Computed values

DFT-HSE06 predicts that O vacancy decorated with 2 F atoms near the amorphous HfO<sub>2</sub>/amorphous In<sub>2</sub>O<sub>3</sub> interface (2.4 Å into the amorphous In2O3 from interface 1) (remark: one site in one model; a lower structure may be missing; not checked against measurements) has an E<sub>B</sub> (bound if positive) relative to 2 separate interstitial F atoms at 5.8 Å in a-In<sub>2</sub>O<sub>3</sub>, for E<sub>F</sub> = E<sub>VBM</sub>(a-In<sub>2</sub>O<sub>3</sub>) of 1.54 eV and a binding energy (positive if bound) relative to 2 separate atoms of interstitial F 5.8 Å into the amorphous In<sub>2</sub>O<sub>3</sub>, Fermi level at mid-gap of amorphous In<sub>2</sub>O<sub>3</sub> of 1.54 eV.